At the r2SCAN meta-GGA level, a Ga atom (bonded to 4 O; 3.32 Å from the defect) at interstitial H (charge +1; as a hydroxyl; nearest metals Ga at 2.4 Å, Ga at 2.5 Å, In at 2.5 Å, Ga at 2.7 Å and Ga at 3.3 Å) in indium gallium oxide (amorphous, 1 In per 5 Ga) (remark: not checked against measurements; a learned potential made the glass; without the cell's charged background, about 0.2 eV higher per unit of positive charge; with the core hole its sign may differ) shows an initial-state gallium 1s core-electron binding energy minus its mean value in the film without defects of 0.16 eV and a change in the atom's initial-state Ga 1s binding energy on introducing the defect of -0.05 eV.

At the r2SCAN+rVV10 level, a wurtzite Ga0.67Sc0.33N(0001) film sandwiched between Ta-terminated TaC(111) electrodes under short-circuit conditions (single-domain film 8 cation planes thick, atomically sharp contacts, less abundant cation ordered in zigzag chains, rock-salt TaC strained to match the film, interface at the tail of the polarization vector) (remark: not checked against measurements) shows a vertical distance between the outermost film cations and the electrode's surface plane of 2.65 angstrom, a buckling of the interfacial electrode plane of 0.03 angstrom, a net charge of the nearer electrode half by Bader partitioning, normalised to interface area of 4.06 e/nm², a mean QTAIM charge of the outermost N atoms in the film of -1.70 e and a maximum height of the film's N atoms above its outermost cation plane of 0.60 angstrom.

According to rev-vdW-DF2, an ordered monolayer of the phosphonic acid C12H24F3O3P (R-PO(OH)2 → RPO3H* + H*, R = 12,12,12-trifluorododecyl, H* on a surface anion) on bare rutile SnO2(110) (4.66 molecules per nm², 2 per cell) (remark: this kind of calculation missed its lab check; sensitive to the slab's thickness; not every molecule is bonded to the surface) has a monolayer thickness (top atom of the uncoated surface to top atom of the molecules, excluding H) of 16.0 angstrom.

According to RPBE, diffusion of the pair of substitutional Pt and a vacancy on Ni sites along the Σ5 (310)[001] symmetric tilt grain boundary in CsCl-type NiAl (remark: not checked against measurements; a lower path may exist) has a migration barrier along [001] of 1.51 eV.

According to r2SCAN+rVV10, Br-adsorbed Si(111) (θ = 1.3 Br/nm², clean starting surface: 2×2 with adatoms and rest atoms) (surface area of 1.53 nm² per cell) has an average Bader charge on added Br atoms coordinated to 1 Si of -0.70 e and a mean Br-Si bond length for added Br bonded to 1 Si of 2.256 angstrom.

According to r2SCAN on HSE06 geometries, the C(O)–Zr(Hf) center in monoclinic hafnia (P21/c) (charge -1, spin 1/2, on the O site with 4 Hf at a mean 2.20 Å, about C1 symmetry, nucleus: O with 3 Hf at 2.12 to 2.28 Å and 1 Zr at 2.29 Å, 2.69 Å from the atom with the most spin) (remark: this charge is never the stable one; in a test radical the isotropic part was over 25% off the all-electron value) has a ¹⁷O Fermi contact term of -18.9 MHz and a uniaxial hyperfine constant b of the oxygen-17 nucleus (A∥ = a + 2b) of -5.48 MHz.

According to harmonic transition-state theory on r2SCAN+rVV10//rev-vdW-DF2, the reaction Si2H6* → 2 SiH3* on Ni/Si-terminated NiSi(010) (axes b < a < c) (remark: the same calculation in rev-vdW-DF2 missed its lab check on barriers; a pose with a barely broken bond is lower) has a log10 of the site-normalized backward rate constant in s⁻¹ at unit coverages, 300 °C of 5.1.

According to HSE06 hybrid DFT, amorphous InGaZnO4 containing one interstitial N2 molecule (mean over sites next to voids) (remark: a learned potential made the glass; not checked against measurements; a lower hop is often missed; one hop doesn't show how mobile it is) has a lowest single-hop migration barrier of N2 in charge state 0 of 1.68 eV.

According to r2SCAN with HSE06 band edges, a Nb(Mg) center in MgZnO2 (Pmc21) (ordered alloy) (remark: an unsure finite-size correction) has a zero-phonon transition energy for hole capture by the q = +2 defect of 2.52 eV, a relaxation energy for hole capture in charge state +2 of 1.14 eV, a mean phonon energy of the q → q + 1 hole-capture transition with q = +2 of 71 meV, a lower limit of the Huang-Rhys parameter for hole capture at q = +2 of 16.1, a ΔEb (classical, nonradiative hole capture, q = +2) of 0.42 eV and an emission linewidth at 300 K for hole capture by the +2 charge state of 0.71 eV.

According to ωB97M-V//r2SCAN+rVV10, the reaction Zr(tfac)3* + F* → Zr vacancy + ZrF(tfac)3(g) (tfac = trifluoroacetylacetonate) at a top Zr atom (originally bonded to 6 F; already out on the surface, 6.4 Å from its lattice site) on fluorinated (-111) surface of monoclinic ZrO2 with 18.0 F atoms per nm² (on a reconstructed surface, cell area 1.33 nm²) (remark: not checked against measurements; crowded by its periodic images; includes a rearrangement of the surface; the surface has many rebuilt forms, and lower ones may exist; the surface is metastable, as it has a lower form) has an etch product desorption energy of 3.68 eV.

According to DFT (PBEsol), the band of the O-H stretch of hydrogen-bonded OH bonded to two Al (2 modes per cell) at the reacting site after the step O-SiMe3* + TiCl4 → O-TiCl3* + SiMe3Cl (earlier: SiMe3(NMe2) binds at O-H and loses NMe2 as HNMe2) on surface-hydroxylated α-Al2O3(0001) with bridge-bonded OH at an areal density of 15.3 nm⁻² (in-plane cell area of 1.4 nm²) (remark: the product may have lower forms) has a mean bond length ⟨r⟩ of the stretching bonds of 0.979 angstrom.

At the r2SCAN-D4//ωB97X-D3(BJ) level, the gas-phase ion-pair formation e⁻ + NiH(dmamp) → Ni(dmamp)⁺ + H⁻ + e⁻ (dmamp: 1-dimethylamino-2-methyl-2-propoxo) (remark: not checked against measurements) shows a thermochemical threshold Eth(0 K) of 8.41 eV.

At the r2SCAN meta-GGA level, vacancy-assisted Fe migration in niobium nitride (P-6m2) (replacing nitrogen, with a nitrogen-site vacancy as its partner) (remark: this method missed its lab check) shows a Q at fixed vacancy concentration of 1.53 eV.

According to ωB97M-V/SMD//B3LYP-D4, the aqueous cleavage of the Si-Si bond of SiF3-SiH(SiH3)2 (a cluster model of silicon) by HF2⁻ (3 further explicit waters, etchant at 1 mol/L, associative path) (remark: this method missed its lab check; in ωB97M-V/SMD it lies below a neighboring minimum, so is no barrier from that side) has a Gibbs energy of activation for TS1 measured from the separated reactants (Si-F formation and H transfer, 25 °C) of 20.2 kJ mol⁻¹.

According to HSE06//r2SCAN+rVV10, the reaction OH(surface) + HF(g) → F(surface) + H2O(g) on α-quartz SiO2(10-10) with 7.6 vicinal silanols per nm², after replacing 2.3 OH per nm² by F (surface area of 1.31 nm² per cell) (remark: not checked against measurements) has a mean reaction energy between zero coverage and this coverage of -0.21 eV and an interval-averaged reaction energy (coverage from 0.8/nm² to the current coverage) of -0.22 eV.

At the HSE06 hybrid DFT level, an O vacancy near the interface of a HfO2 and SiO2 bilayer on Si(001), HfO2 outermost (d = 0.1 Å into a-SiO2 from the second SiO2–HfO2 interface (#3), 3 Hf nearest neighbours) (remark: one site in one model; this method missed its lab check) shows an isotropic HFCC (177Hf) of the atom with the largest spin population, charge state +1 of 504.6 MHz.